AlNb3N4 in Pm-3m / DFT-PBEsol / shear modulus: 74 GPa / Young's modulus: 206 GPa
RbLiTe in P4/nmm / derived from AMSET without the carriers' screening of phonons (r²SCAN's bands fitted to HSE06's, with spin-orbit coupling), and from the phonons' Boltzmann equation (r²SCAN+rVV10) / peak figure of merit with holes at 600 K for the lattice scaled from 300 K: 0.1